Simulation summary

Compound; Symmetry; Theory; Remark; Result
AlMn₂O₇Sr₂Y; Ima2; r2SCAN+U shifted to the HSE06 gap; -; "refractive index at 589 nm (along a) 1.96; refractive index at 589 nm (along b) 1.95; refractive index at 589 nm (along c) 1.93"
Cu2CdGeSe4; Pmn21; r2SCAN shifted to the HSE06 gap; -; "refractive index at long wavelengths 2.99; electronic permittivity 8.92; refractive index at 589 nm 3.34; birefringence at long wavelengths 0.149; birefringence at 589 nm 0.502; onset of direct absorption at 1 per μm 1.00 eV"
SrHg2; Imma; r2SCAN meta-GGA; -; "unscreened plasma energy of free electrons 4.06 eV; least unscreened plasma energy over polarisations 3.84 eV; lowest plasmon 2.26 eV; width of clear window above plasmon 0.00 eV; plasmonic quality −ε1/ε2 at 633 nm 0.54; sunlight absorbed by an opaque piece 38 %"
CFe₂Ho₂Si₂; C2/m; r2SCAN meta-GGA; 4f moments left out; "log moment slope with log volume 4.21; hydrostatic bulk modulus 109 GPa"
Sc8RuGa2; C2/m; r2SCAN meta-GGA; -; "quadrupole coupling size (Ga) 11.1 MHz; highest NQR line (Ga) 6.10 MHz"
GdGePt; Pnma; r2SCAN meta-GGA; -; "elastic constant (C44) 70.9 GPa; elastic constant (C55) 60.7 GPa; elastic constant (C66) 46.6 GPa"
Cl₆HMoTl; P1; r2SCAN+U+rVV10; -; "electrons per atom (filled shells, Cl 3p) 5.3; band centre from the valence band top (filled shells, Cl 3p) -2.28 eV"
Al2BiP; I-42d; r2SCAN+rVV10; -; "electron mass (in the ab plane) 0.26 m_e; electron mass (along c) 0.95 m_e"